Computed values

formula & symmetry & method & remark & result \\
\hline
KRb3Sr4Bi2As2 & Imm2 & optPBE-vdW & - & hole mass (harmonic mean over directions) 0.971 m_e; energy of mixing from KRb3Sr4Bi4 and KRb3Sr4As4 in the I4mm structure 8.809 meV/atom \\
SrCa3Cl8 & Pm-3m, #221 & rVV10 & - & hole mass (harmonic mean over directions) 0.972 m_e; shear modulus (Hill average) 13.81 GPa; Young's modulus (Hill average) 37.41 GPa; highest zone-centre vibration of the computed cell 232.1 cm⁻¹; Poisson's ratio (Hill average) 0.355; longitudinal speed of sound in a polycrystal 4.832 km/s \\
LuMgNO & P4/mmm, #123 & r2SCAN+rVV10 & - & hole mass (harmonic mean over directions) 0.295 m_e \\
TiSnTe4 & I-4 & r²SCAN & doubtful: the gap is so narrow that the bands may be inverted & hole mass (harmonic mean over directions) 0.432 m_e \\
In2GaAlO6 & P-6m2, #187 & mTASK & doubtful & hole mass (harmonic mean over directions) 1.989 m_e \\
B4AsBi3 & I-42m, #121 & GGA-PBEsol & - & hole mass (harmonic mean over directions) 0.153 m_e; shear modulus (Hill average) 75.49 GPa; Young's modulus (Hill average) 178.6 GPa; elastic constant C11 169.8 GPa; elastic constant C12 54.77 GPa; elastic constant C13 56.81 GPa \\
Ga5AsSb4 & Imm2 & r²SCAN & doubtful: the gap is so narrow that the bands may be inverted & hole mass (harmonic mean over directions) 0.056 m_e \\
Rb4Na2PAs & P-6m2 & r2SCAN+SOC & - & hole mass (harmonic mean over directions) 0.925 m_e \\
Zn5S4Se & R3m & GGA-PBEsol & - & hole mass (harmonic mean over directions) 0.376 m_e; shear modulus (Hill average) 33.36 GPa; Young's modulus (Hill average) 87.26 GPa; elastic constant C11 128.8 GPa; elastic constant C12 53.07 GPa \\
Sr2MgTe3 & P-3m1, #164 & TASK & - & hole mass (harmonic mean over directions) 0.441 m_e \\
BaAl2S4 & Ama2 & r²SCAN & doubtful & hole mass (harmonic mean over directions) 1.241 m_e \\
AuGaTe2 & I-42d, #122 & HSE & doubtful: the gap is so narrow that the bands may be inverted & hole mass (harmonic mean over directions) 0.061 m_e \\